First-principles data

crystal	symmetry	theory	result
Zr-Ga compound Zr5Ga3	P6_3/mcm	r2SCAN	fraction of incident solar radiation absorbed by a flat surface 46 %; quasi-static Q_LSPR (−ε_1/ε_2) at 633 nm 0.00; reflectance (633 nm) 57 %; T_vis (daylight, 10 nm thick film) 22 %; variation of reflectance R with polarisation at 633 nm 7 points; ratio of the second-largest to the largest principal plasma energy 0.69
rubidium cobalt arsenide (RbCo2As2)	I4/mmm	r2SCAN	fraction of incident solar radiation absorbed by a flat surface 59 %; quasi-static Q_LSPR (−ε_1/ε_2) at 300 nm 0.00; reflectance (300 nm) 30 %; T_vis (daylight, 10 nm thick film) 43 %; variation of reflectance R with polarisation at 300 nm 2 points; ratio of the second-largest to the largest principal plasma energy 1
platinum lead telluride (Pt3Pb2Te2)	P-3m1	r2SCAN+rVV10	fraction of incident solar radiation absorbed by a flat surface 37 %; quasi-static Q_LSPR (−ε_1/ε_2) at 1064 nm 0.58; reflectance (1064 nm) 71 %; T_vis (daylight, 10 nm thick film) 21 %; variation of reflectance R with polarisation at 1064 nm 15 points; ratio of the second-largest to the largest principal plasma energy 1
Ba-Cu-Sn compound BaCu2Sn2	C2/m	r2SCAN	fraction of incident solar radiation absorbed by a flat surface 50 %; quasi-static Q_LSPR (−ε_1/ε_2) at 555 nm 0.00; reflectance (555 nm) 46 %; T_vis (daylight, 10 nm thick film) 26 %; variation of reflectance R with polarisation at 555 nm 10 points
Ba-Mg compound BaMg5	P6/mmm	r2SCAN	fraction of incident solar radiation absorbed by a flat surface 29 %; quasi-static Q_LSPR (−ε_1/ε_2) at 250 nm 2.25; reflectance (250 nm) 71 %; T_vis (daylight, 10 nm thick film) 27 %; variation of reflectance R with polarisation at 250 nm 5 points; ratio of the second-largest to the largest principal plasma energy 0.85
magnesium platinum carbide (Mg7Pt2C)	I4/mmm	r2SCAN	fraction of incident solar radiation absorbed by a flat surface 24 %; quasi-static Q_LSPR (−ε_1/ε_2) at 532 nm 1.42; reflectance (532 nm) 76 %; T_vis (daylight, 10 nm thick film) 24 %
niobium selenide (Nb5Se4)	I4/m	r2SCAN	fraction of incident solar radiation absorbed by a flat surface 44 %; T_vis (daylight, 200 nm thick film) 0.0 %
Zr2CBi2	P-3m1	r2SCAN+rVV10	fraction of incident solar radiation absorbed by a flat surface 42 %; quasi-static Q_LSPR (−ε_1/ε_2) at 633 nm 0.11; reflectance (633 nm) 57 %
Ca-Pd-Ag compound CaPdAg	Pnma	r2SCAN	fraction of incident solar radiation absorbed by a flat surface 39 %; quasi-static Q_LSPR (−ε_1/ε_2) at 633 nm 0.66; reflectance (633 nm) 60 %; T_vis (daylight, 10 nm thick film) 42 %
Lu2Mg3Pd5	R-3m	r2SCAN	fraction of incident solar radiation absorbed by a flat surface 25 %; quasi-static Q_LSPR (−ε_1/ε_2) at 633 nm 1.01; reflectance (633 nm) 62 %; T_vis (daylight, 10 nm thick film) 47 %; variation of reflectance R with polarisation at 633 nm 3 points; mean interband contribution to Im ε between 800 and 2500 nm 20.2
MgPd4Al3	Im-3m	r2SCAN	fraction of incident solar radiation absorbed by a flat surface 24 %; quasi-static Q_LSPR (−ε_1/ε_2) at 633 nm 3.62; reflectance (633 nm) 85 %; T_vis (daylight, 10 nm thick film) 67 %
Sc-Pt compound ScPt	Cmcm	r2SCAN	fraction of incident solar radiation absorbed by a flat surface 43 %; quasi-static Q_LSPR (−ε_1/ε_2) at 633 nm 0.00; reflectance (633 nm) 53 %; T_vis (daylight, 10 nm thick film) 26 %
platinum zinc thallium sulfide (PtZn4Tl6S4)	P3m1	r2SCAN	fraction of incident solar radiation absorbed by a flat surface 35 %; T_vis (daylight, 200 nm thick film) 0.0 %; ratio of the second-largest to the largest principal plasma energy 1; reflectance (555 nm) 44 %; quasi-static Q_LSPR (−ε_1/ε_2) at 555 nm 0.19; variation of reflectance R with polarisation at 555 nm 2 points
1T-NbSe2	P-3m1	r2SCAN+rVV10	fraction of incident solar radiation absorbed by a flat surface 55 %; quasi-static Q_LSPR (−ε_1/ε_2) at 633 nm 0.00; reflectance (633 nm) 42 %
Mg-Au compound Mg3Au2	P4/mbm	r2SCAN	fraction of incident solar radiation absorbed by a flat surface 14 %; quasi-static Q_LSPR (−ε_1/ε_2) at 250 nm 0.59; reflectance (250 nm) 40 %; T_vis (daylight, 10 nm thick film) 30 %
BaPt2In2	I4/mmm	r2SCAN	fraction of incident solar radiation absorbed by a flat surface 38 %; quasi-static Q_LSPR (−ε_1/ε_2) at 633 nm 0.67; reflectance (633 nm) 57 %; T_vis (daylight, 10 nm thick film) 42 %; variation of reflectance R with polarisation at 633 nm 23 points; mean interband contribution to Im ε between 800 and 2500 nm 27.6
iridium palladium platinum phosphide (IrPd6Pt9P2)	Cm	r2SCAN	fraction of incident solar radiation absorbed by a flat surface 29 %; quasi-static Q_LSPR (−ε_1/ε_2) at 633 nm 0.59; reflectance (633 nm) 69 %; T_vis (daylight, 10 nm thick film) 20 %; variation of reflectance R with polarisation at 633 nm 8 points; ratio of the second-largest to the largest principal plasma energy 0.92
Pt2NiSi	I4/mcm	r2SCAN	fraction of incident solar radiation absorbed by a flat surface 40 %; quasi-static Q_LSPR (−ε_1/ε_2) at 633 nm 0.00; reflectance (633 nm) 62 %; T_vis (daylight, 10 nm thick film) 15 %
Li-Pd-Zn-In compound LiPd6ZnIn4	P-3m1	r2SCAN	fraction of incident solar radiation absorbed by a flat surface 25 %; quasi-static Q_LSPR (−ε_1/ε_2) at 633 nm 2.11; reflectance (633 nm) 76 %; T_vis (daylight, 10 nm thick film) 61 %; variation of reflectance R with polarisation at 633 nm 0 points; ratio of the second-largest to the largest principal plasma energy 1
LuCo2B2	I4/mmm	r2SCAN	fraction of incident solar radiation absorbed by a flat surface 46 %; quasi-static Q_LSPR (−ε_1/ε_2) at 633 nm 0.00; reflectance (633 nm) 49 %
TiTe3	P21/m	r2SCAN+rVV10	fraction of incident solar radiation absorbed by a flat surface 51 %; quasi-static Q_LSPR (−ε_1/ε_2) at 1550 nm 0.00; reflectance (1550 nm) 53 %; variation of reflectance R with polarisation at 1550 nm 30 points
Ca-Au compound CaAu2	P6/mmm	r2SCAN+rVV10	fraction of incident solar radiation absorbed by a flat surface 38 %; quasi-static Q_LSPR (−ε_1/ε_2) at 633 nm 0.60; reflectance (633 nm) 51 %
NaAuIn2	Cmcm	r2SCAN	fraction of incident solar radiation absorbed by a flat surface 35 %; quasi-static Q_LSPR (−ε_1/ε_2) at 633 nm 0.46; reflectance (633 nm) 64 %; T_vis (daylight, 10 nm thick film) 23 %; variation of reflectance R with polarisation at 633 nm 6 points; ratio of the second-largest to the largest principal plasma energy 1
RbTh2Se6	Immm	r2SCAN+rVV10	fraction of incident solar radiation absorbed by a flat surface 64 %; quasi-static Q_LSPR (−ε_1/ε_2) at 633 nm 0.00; reflectance (633 nm) 33 %